Simulation summary

Q: What does MACE-MPA-0 (machine-learned potential) give for the (100) surface of W2FeB2 (Immm) (11.1 Å film)?
A: The γ_surf is 3.96 J/m².

Q: What does LDA give for a (001) slab of orthorhombic calcium chloride (Pnnm) (10.3 Å film) (remark: doubtful: it includes the strain energy of another functional's geometry)?
A: The γ_surf is 0.51 J/m².